First-principles data

Compound & System & Functional & Remark & E$_{ad}$ (negative values indicate attraction to the surface) [eV] \\
\hline
As(OEt)3 adsorbed on hydroxylated α-Al2O3(0001), with 15.3 bridging OH per nm² & coverage 0.73 per nm², intact & r2SCAN+rVV10 & not checked against measurements & -1.11 \\
W(CO)$_{6}$ on the fluorinated (001) surface of monoclinic HfO$_{2}$ carrying 7.6 bridging F atoms per nm² & coverage 0.95 per nm², intact & rev-vdW-DF2//r2SCAN+rVV10 & not checked against measurements; one of several forms of this termination; the surface is metastable, as it has a lower form & -0.72 \\
acetic acid adsorbed on a free monolayer of MoS2, with one top S in 16 missing & coverage 0.72 per nm², intact & ωB97M-V//r2SCAN+rVV10 & not checked against measurements & -0.44 \\
CH4 adsorbed on bare C54-TiSi2(001) & coverage 0.64 per nm², intact & optB88-vdW & not checked against measurements; the thin slab distorts; the surface is metastable, as it has a lower form & -0.31 \\